formula & symmetry & method & result \\
\hline
triclinic Be$_6$Ge$_2$SiO$_{12}$ & P$\bar{1}$, No. 2 & r²SCAN, Reuss's bound at 300 K & Reuss bulk modulus at 300 K by r2SCAN 172.9 GPa \\
tetragonal Cu$_5$CoGa$_2$S$_8$ & I$\bar{4}$m2, No. 119 & DFT (r2SCAN) & density 4.45 g/cm³; energy above competing phases 13 meV/atom; cohesive energy 3.88 eV/atom; states at Fermi level 0.56 per eV per atom \\
orthorhombic beryllium dihydroxide & P2$_1$2$_1$2$_1$, No. 19 & DFT (r2SCAN) & net moment 0.00 μB per atom \\
emplectite (BiCuS$_2$) & - & AMSET without the carriers' screening of phonons (r²SCAN's bands fitted to HSE06's, with spin-orbit coupling) & share of polar phonons in the pure crystal's scattering of electrons at 600 K 90 %; ratio of the best axis's peak power factor with electrons at 600 K by AMSET to the worst axis's at that doping 17.0; peak power factor with electrons at 600 K by AMSET along the best axis 59.9 μW/(cm K²); conductivity with 10¹⁹ electrons per cm³ at 600 K by AMSET 15 S/cm; mobility with 10¹⁹ electrons per cm³ at 600 K by AMSET 9 cm²/(V s) \\